We ran RPBE + a wind-force scattering model on the exchange of a solute Pd atom with a neighboring Mo vacancy in Mo (#229) (2.73 Å jump with fractional vector 0.5, 0.5, 0.5) (remark: the same calculation in r2SCAN missed its lab check; its sign is often wrong in transition metals) and found that its electron-wind coefficient K, the wind's effective charge times the resistivity (negative if pushed along the electron flow) (current along the jump) is -138 μΩ cm. When the exchange of a solute Sn atom with a neighboring Ir vacancy in Ir (#225) (2.72 Å jump with fractional vector 0, 0.5, 0.5) is calculated with r2SCAN + a wind-force scattering model (remark: this method missed its lab check; its sign is often wrong in transition metals), the electron-wind coefficient K, the wind's effective charge times the resistivity (negative if pushed along the electron flow) (current along the jump) is 66 μΩ cm. When the jump of one solute Ag atom into a neighboring Ru vacancy in Ru (P63/mmc) (2.64 Å jump with fractional vector 0.33, 0.67, 0.5) is calculated with PBEsol + a wind-force scattering model (remark: the same calculation in r2SCAN missed its lab check; its sign is often wrong in transition metals), the electron-wind coefficient K, the wind's effective charge times the resistivity (negative if pushed along the electron flow) (current along the jump) is 24 μΩ cm. When the hop of a host Mo atom into an adjacent Mo vacancy in Mo3Si (#223) (2.99 Å jump with fractional vector 0.5, 0.25, -0.25) is calculated with LAK + a wind-force scattering model (remark: the same calculation in r2SCAN missed its lab check; its sign is often wrong in transition metals), the electron-wind coefficient K, the wind's effective charge times the resistivity (negative if pushed along the electron flow) (current along the jump) is -66 μΩ cm. We ran r2SCAN + a wind-force scattering model on the exchange of a solute Ru atom with a neighboring Au vacancy in Au (#225) (2.92 Å jump with fractional vector 0, 0.5, 0.5) (remark: this method missed its lab check; rough, as its electronic state may switch along the path; the functionals differ widely; not relaxed in its magnetic state; may depend on the cell's size) and found that its electron-wind coefficient K, the wind's effective charge times the resistivity (negative if pushed along the electron flow) (current along the jump) is -299 μΩ cm. We ran r2SCAN + a wind-force scattering model on the hop of a host Al atom into an adjacent Al vacancy in Cu2Al3 (#164) (2.8 Å jump with fractional vector 0.33, 0.67, 0.3, from the 2d Al site to an equivalent one) (remark: this method missed its lab check) and found that its electron-wind coefficient K, the wind's effective charge times the resistivity (negative if pushed along the electron flow) (current along the jump) is -69 μΩ cm, its electron-wind coefficient K, the wind's effective charge times the resistivity (negative if pushed along the electron flow) (current along c) is -31 μΩ cm and its electron-wind coefficient K, the wind's effective charge times the resistivity (negative if pushed along the electron flow) (current across c) is -84 μΩ cm. We ran RPBE + a wind-force scattering model on the hop of a host Si atom into an adjacent Si vacancy in NiSi2 (#225) (2.69 Å jump with fractional vector 0, 0, 0.5) (remark: the same calculation in r2SCAN missed its lab check; the real crystal may never be dilute in its defects; its sign is often wrong in transition metals) and found that its electron-wind coefficient K, the wind's effective charge times the resistivity (negative if pushed along the electron flow) (current along the jump) is -74 μΩ cm. We ran LAK + a wind-force scattering model on the jump of one solute Ti atom into a neighboring Al vacancy in Al (Fm-3m) (2.83 Å jump with fractional vector 0, 0.5, 0.5) (remark: the same calculation in r2SCAN missed its lab check) and found that its electron-wind coefficient K, the wind's effective charge times the resistivity (negative if pushed along the electron flow) (current along the jump) is -709 μΩ cm. We ran RPBE + a wind-force scattering model on the exchange of a solute In atom with a neighboring Ta vacancy in Ta (#229) (2.86 Å jump with fractional vector 0.5, 0.5, 0.5) (remark: the same calculation in r2SCAN missed its lab check; its sign is often wrong in transition metals) and found that its electron-wind coefficient K, the wind's effective charge times the resistivity (negative if pushed along the electron flow) (current along the jump) is 85 μΩ cm. When the hop of a host Rh atom into an adjacent Rh vacancy in RhSi (#198) (2.89 Å jump with fractional vector -0.19, -0.31, 0.5) is calculated with RPBE + a wind-force scattering model (remark: the same calculation in r2SCAN missed its lab check; may be far off, as the crystal has few carriers; its sign is often wrong in transition metals), the electron-wind coefficient K, the wind's effective charge times the resistivity (negative if pushed along the electron flow) (current along the jump) is -207 μΩ cm. We ran r2SCAN + a wind-force scattering model on the hop of a host Al atom into an adjacent Al vacancy in CuAl (#12) (2.9 Å jump with fractional vector 0.25, 0, 0.01, from the 4i Al site whose nearest neighbor is Cu at 2.50 Å to an equivalent one, cell with β = 125°) (remark: this method missed its lab check) and found that its electron-wind coefficient K, the wind's effective charge times the resistivity (negative if pushed along the electron flow) (current along the jump) is -65 μΩ cm. We ran PBEsol + a wind-force scattering model on the exchange of a solute W atom with a neighboring Nb vacancy in Nb (#229) (2.86 Å jump with fractional vector 0.5, 0.5, 0.5) (remark: the same calculation in r2SCAN missed its lab check; its sign is often wrong in transition metals) and found that its electron-wind coefficient K, the wind's effective charge times the resistivity (negative if pushed along the electron flow) (current along the jump) is 100 μΩ cm. When the hop of a host Pd atom into an adjacent Pd vacancy in PdSi (#62) (2.88 Å jump with fractional vector -0.5, 0, 0.12) is calculated with PBEsol + a wind-force scattering model (remark: the same calculation in r2SCAN missed its lab check; its sign is often wrong in transition metals), the electron-wind coefficient K, the wind's effective charge times the resistivity (negative if pushed along the electron flow) (current along the jump) is -169 μΩ cm. We ran PBEsol + a wind-force scattering model on the hop of a host Si atom into an adjacent Si vacancy in LaSi2 (#141) (2.34 Å jump with fractional vector 0, 0, -0.17) (remark: the same calculation in r2SCAN missed its lab check; its sign is often wrong in transition metals) and found that its electron-wind coefficient K, the wind's effective charge times the resistivity (negative if pushed along the electron flow) (current along the jump) is -255 μΩ cm. We ran LAK + a wind-force scattering model on the hop of a host Ta atom into an adjacent Ta vacancy in Ta2Si (#140) (3.26 Å jump with fractional vector 0.5, 0.17, 0) (remark: the same calculation in r2SCAN missed its lab check; its sign is often wrong in transition metals) and found that its electron-wind coefficient K, the wind's effective charge times the resistivity (negative if pushed along the electron flow) (current along the jump) is -30 μΩ cm. When the exchange of a solute Si atom with a neighboring Rh vacancy in Rh (#225) (2.69 Å jump with fractional vector 0, 0.5, 0.5) is calculated with RPBE + a wind-force scattering model (remark: the same calculation in r2SCAN missed its lab check; its sign is often wrong in transition metals), the electron-wind coefficient K, the wind's effective charge times the resistivity (negative if pushed along the electron flow) (current along the jump) is 70 μΩ cm. When the hop of a host Si atom into an adjacent Si vacancy in PtSi (#62) (3.41 Å jump with fractional vector -0.5, 0, 0.33) is calculated with r2SCAN + a wind-force scattering model (remark: this method missed its lab check; the crystal distorts easily, so it may depend on the cell; its sign is often wrong in transition metals), the electron-wind coefficient K, the wind's effective charge times the resistivity (negative if pushed along the electron flow) (current along the jump) is -38 μΩ cm. When the hop of a host Al atom into an adjacent Al vacancy in AuAl (#11) (3.43 Å jump with fractional vector 0, -1, 0, from the 2e Al site whose nearest neighbor is Au at 2.59 Å to an equivalent one, cell with β = 92°) is calculated with PBEsol + a wind-force scattering model (remark: the same calculation in r2SCAN missed its lab check), the electron-wind coefficient K, the wind's effective charge times the resistivity (negative if pushed along the electron flow) (current along the jump) is -53 μΩ cm. We ran PBEsol + a wind-force scattering model on the hop of a host Nb atom into an adjacent Nb vacancy in Nb3Al (#223) (2.59 Å jump with fractional vector 0.5, 0, 0) (remark: the same calculation in r2SCAN missed its lab check; the lattice has imaginary phonons in one or more functionals; the calculated sign isn't robust; its sign is often wrong in transition metals) and found that its electron-wind coefficient K, the wind's effective charge times the resistivity (negative if pushed along the electron flow) (current along the jump) is -42 μΩ cm. When the jump of one host Si atom into a neighboring Si vacancy in IrSi (Pnma) (3.62 Å jump with fractional vector -0.5, 0, 0.37) is calculated with PBEsol + a wind-force scattering model (remark: the same calculation in r2SCAN missed its lab check; the crystal distorts easily, so it may depend on the cell; may depend on the cell's size; its sign is often wrong in transition metals), the electron-wind coefficient K, the wind's effective charge times the resistivity (negative if pushed along the electron flow) (current along the jump) is 177 μΩ cm. We ran LAK + a wind-force scattering model on the hop of a host Ru atom into an adjacent Ru vacancy in RuSi (#221) (2.91 Å jump with fractional vector 1, 0, 0) (remark: the same calculation in r2SCAN missed its lab check; its sign is often wrong in transition metals) and found that its electron-wind coefficient K, the wind's effective charge times the resistivity (negative if pushed along the electron flow) (current along the jump) is -419 μΩ cm. We ran r2SCAN + a wind-force scattering model on the exchange of a solute V atom with a neighboring Ag vacancy in Ag (#225) (2.9 Å jump with fractional vector 0, 0.5, 0.5) (remark: this method missed its lab check; rough, as its electronic state may switch along the path; the functionals differ widely; not relaxed in its magnetic state) and found that its electron-wind coefficient K, the wind's effective charge times the resistivity (negative if pushed along the electron flow) (current along the jump) is -357 μΩ cm. We ran r2SCAN + a wind-force scattering model on the hop of a host Al atom into an adjacent Al vacancy in Al3Li (#221) (2.83 Å jump with fractional vector 0, 0.5, 0.5) (remark: this method missed its lab check) and found that its electron-wind coefficient K, the wind's effective charge times the resistivity (negative if pushed along the electron flow) (current along the jump) is -136 μΩ cm. We ran PBEsol + a wind-force scattering model on the exchange of a solute W atom with a neighboring Cu vacancy in Cu (#225) (2.53 Å jump with fractional vector 0, 0.5, 0.5) (remark: the same calculation in r2SCAN missed its lab check) and found that its electron-wind coefficient K, the wind's effective charge times the resistivity (negative if pushed along the electron flow) (current along the jump) is -951 μΩ cm. We ran RPBE + a wind-force scattering model on the hop of a host Zr atom into an adjacent Zr vacancy in ZrAl (#63) (4.08 Å jump with fractional vector 0, 0.32, 0.5) (remark: the same calculation in r2SCAN missed its lab check; its sign is often wrong in transition metals) and found that its electron-wind coefficient K, the wind's effective charge times the resistivity (negative if pushed along the electron flow) (current along the jump) is -199 μΩ cm. We ran LAK + a wind-force scattering model on the hop of a host Si atom into an adjacent Si vacancy in NiSi (#62) (2.64 Å jump with fractional vector -0.36, -0.5, -0.17) (remark: the same calculation in r2SCAN missed its lab check; its sign is often wrong in transition metals) and found that its electron-wind coefficient K, the wind's effective charge times the resistivity (negative if pushed along the electron flow) (current along the jump) is -83 μΩ cm. When the hop of a host Al atom into an adjacent Al vacancy in Al5W (#182) (2.75 Å jump with fractional vector 0.34, 0.34, 0.25, from the 2b Al site to the 6g Al site) is calculated with LAK + a wind-force scattering model (remark: the same calculation in r2SCAN missed its lab check; the calculated sign isn't robust; its sign is often wrong in transition metals), the electron-wind coefficient K, the wind's effective charge times the resistivity (negative if pushed along the electron flow) (current along the jump) is -18 μΩ cm. When the hop of a host Al atom into an adjacent Al vacancy in Al5Mo (#167) (2.83 Å jump with fractional vector -0.33, -0.67, 0, from the 12c Al site to an equivalent one) is calculated with RPBE + a wind-force scattering model (remark: the same calculation in r2SCAN missed its lab check; its sign is often wrong in transition metals), the electron-wind coefficient K, the wind's effective charge times the resistivity (negative if pushed along the electron flow) (current along the jump) is -57 μΩ cm. We ran LAK + a wind-force scattering model on the jump of one host Si atom into a neighboring Si vacancy in TiSi2 (Fddd) (2.79 Å jump with fractional vector 0.5, -0.18, 0, with a the shortest axis and c the longest) (remark: the same calculation in r2SCAN missed its lab check; its sign is often wrong in transition metals) and found that its electron-wind coefficient K, the wind's effective charge times the resistivity (negative if pushed along the electron flow) (current along the jump) is -274 μΩ cm. We ran LAK + a wind-force scattering model on the jump of one host Si atom into a neighboring Si vacancy in ZrSi2 (Cmcm) (2.6 Å jump with fractional vector -0.5, 0, -0.5, from the 4c Si site whose nearest neighbor is Si at 2.60 Å to an equivalent one) (remark: the same calculation in r2SCAN missed its lab check; the scattering model may not suit this case; its sign is often wrong in transition metals) and found that its electron-wind coefficient K, the wind's effective charge times the resistivity (negative if pushed along the electron flow) (current along the jump) is -210 μΩ cm. When the jump of one host Lu atom into a neighboring Lu vacancy in Al3Lu (Pm-3m) (4.16 Å jump with fractional vector 1, 0, 0) is calculated with RPBE + a wind-force scattering model (remark: the same calculation in r2SCAN missed its lab check; another atom leaves its site on the way; its sign is often wrong in transition metals), the electron-wind coefficient K, the wind's effective charge times the resistivity (negative if pushed along the electron flow) (current along the jump) is -211 μΩ cm. When the hop of a host Ni atom into an adjacent Ni vacancy in Al3Ni (#62) (3.77 Å jump with fractional vector 0.5, 0, -0.39) is calculated with r2SCAN + a wind-force scattering model (remark: this method missed its lab check; its sign is often wrong in transition metals; the jump passes through an intermediate minimum), the electron-wind coefficient K, the wind's effective charge times the resistivity (negative if pushed along the electron flow) (current along the jump) is -260 μΩ cm, the electron-wind coefficient K, the wind's effective charge times the resistivity (negative if pushed along the electron flow) (current along a) is -280 μΩ cm and the electron-wind coefficient K, the wind's effective charge times the resistivity (negative if pushed along the electron flow) (current along c) is -197 μΩ cm.